First-principles data

At the PBEsol level, VCoSi (F4̄3m) shows a ΔE_f of -0.61 eV per atom.